DFT results

- zinc-blende indium(III) phosphide (F-43m), oxygen–nitrogen defect pair (OP–NP), charge -1, C1 but nearly Cs symmetry, local vibrational mode: the 2nd highest of 5: HSE06 at r2SCAN's lattice harmonic mode frequency ω (64-site supercell, Brillouin zone sampled at one point) 471 cm-1
- Au/o-ZrO2/Au stack in short circuit ((001)-oriented Pca2_1 film, (111)-oriented metal), sharp-interface monodomain model, 8 cation planes, fcc Au strained to the film's in-plane cell, cubic fluorite reference for P: r2SCAN+rVV10 (remark: not checked against measurements) average out-of-plane polar off-centering of cations relative to anions in the bulk 0.29 Å
- Ti₁ on 3% biaxially strained (tensile) monolayer WS2: transition-state theory on rev-vdW-DF2 with r2SCAN+rVV10's prefactor (remark: the same calculation in r2SCAN+rVV10 missed its lab check on barriers; a closer site of lower spin may have been missed) site-to-site jump frequency per path along the easiest direction at 25 °C 4200 s⁻¹, site-to-site jump frequency per path along the easiest direction at 100 °C 290000 s⁻¹, site-to-site jump frequency per path along the easiest direction at 250 °C 3.5e+07 s⁻¹, site-to-site jump frequency per path along the easiest direction at 400 °C 5.1e+08 s⁻¹
- gaseous Fe(CO)4(NMe3), name: tetracarbonyl(trimethylamine)iron: B2GP-PLYP-D3(BJ)//ωB97X-D3(BJ) (remark: not checked against measurements; spin-contaminated; an electronic state is unsure) vertical detachment energy of the anion (weakly bound fragments) 2.57 eV